Simulation summary

r²SCAN predicts that monoclinic AlIn₂N₃ in Cc has a mean distance between the indium site and the 3 closest atoms of 2.155 angstrom.
r²SCAN predicts that monoclinic In₃AlB₂N₆ in Cm has a mean distance between the indium site and the 3 closest atoms of 2.175 angstrom.
PBE gives BiMn2InO6 in R3 (remark: doubtful) a mean distance between the indium site and the 3 closest atoms of 2.187 angstrom.
PBEsol gives InAlN2 in C2 a mean distance between the indium site and the 3 closest atoms of 2.138 angstrom.